Calculated properties

| formula | symmetry | method | hole effective mass (harmonic mean over directions) [m0] | arithmetic mean of the Voigt and Reuss shear moduli [GPa] | polycrystalline Young's modulus (Hill) [GPa] | Poisson's ratio (Voigt–Reuss–Hill average) | H_V (empirical estimate) [GPa] |
|---|---|---|---|---|---|---|---|
| In₂AlPAs₂ | Imm2, #44 | DFT (PBEsol) | 0.109 | 32.20 | 82.87 | 0.287 | 4.862 |